{"formula": "Ir(111)/Pca2_1-Hf0.5Zr0.5O2(111)/Ir(111) junction in short circuit", "case": "6 cation planes thick, ordered alloy, fcc Ir strained to fit the film, abrupt single-domain model, polarization counted from cubic fluorite, with 1/2 O added and 1/2 H added for each outermost cation at its top interface, polarized away from the top interface, at the interface that the polarization points away from", "xc": "r2SCAN+rVV10", "remark": "not checked against measurements", "N_contacts/A for O(film)–Ir(electrode) [per nm²]": 11.0, "shortest distance from a film oxygen atom to an electrode iridium atom [Å]": 1.98, "average length of interfacial contacts between O atoms of the film and Ir atoms of the electrode [Å]": 2.14, "N_contacts/A for Hf(film)–Ir(electrode) [per nm²]": 2.2, "shortest distance from a film hafnium atom to an electrode iridium atom [Å]": 3.55, "average length of interfacial contacts between Hf atoms of the film and Ir atoms of the electrode [Å]": 3.55}